DFT results

Au3Bi2Sn2 (C2/m, No. 12) by BEEF-vdW -> density of states within about 0.2 eV of the Fermi level 0.397 states/eV per atom
CuFe2Zr3, (110) slab, ~9 Å thick, outermost Cu replaced by Zn by r2SCAN -> density of states within about 0.2 eV of the Fermi level 0.740 states/eV per atom
(001) LaRhSi2 surface (Cmcm, No. 63), thickness t = 8.4 Å by PBEsol -> density of states within about 0.2 eV of the Fermi level 0.608 states/eV per atom
BaCaSr4 (P4/mmm, No. 123) by r²SCAN+SOC -> density of states within about 0.2 eV of the Fermi level 1.249 states/eV per atom
(100) BiTi3 surface (I4/mcm, No. 140), thickness t = 10.7 Å by PBEsol -> density of states within about 0.2 eV of the Fermi level 1.264 states/eV per atom
Co2Fe3Rh (P4/mmm, No. 123) by r2SCAN -> density of states within about 0.2 eV of the Fermi level 0.573 states/eV per atom, spin polarisation near the Fermi level -58.20 %, largest spin moment on one atom 3.146 μB
(101) B2Fe2Gd surface (I4/mmm, No. 139), thickness t = 6.7 Å by rev-vdW-DF2+U+SOC -> density of states within about 0.2 eV of the Fermi level 0.504 states/eV per atom, largest spin moment on one atom 6.836 μB, largest orbital moment on one atom, in size 0.038 μB
Pt2Ta, (001) slab, ~10 Å thick, outermost Pt replaced by Ag by BEEF-vdW -> density of states within about 0.2 eV of the Fermi level 0.742 states/eV per atom